Calculated properties

α-cristobalite SiO2(101) with 2.4 OSiMe3 and 2.4 OH per nm², etch step (*O)Si(CH3)3 + SF4(g) → (*O)SiF(CH3)2 + CH3(SF3)(g) (SF4 replacing CH3), 1.63 nm² cell by RPBE//r2SCAN+rVV10 (remark: not checked against measurements) => adsorption energy before reaction (negative if bound) 0.51 eV, reaction energy (from the separated reactants to the separated products) -1.95 eV, reaction energy (from the separated reactants to the separated products, at the best site found) -2.41 eV, reaction energy (from the separated reactants to the adsorbed products, before desorption) -1.63 eV
hydrogen-passivated Si(100)-2×1 surface with one hydrogen atom on each dimer atom, etch step (*Si)2(*SiH)CF + HF(g) → (*Si)2CHF + *SiHF (HF breaking the C-Si dimer bond; C in place of the reacting Si atom), in-plane cell area of 1.18 nm² by r2SCAN+rVV10 (remark: not checked against measurements) => adsorption energy before reaction (negative if bound) -0.32 eV, reaction energy (from the separated reactants to the product) -2.22 eV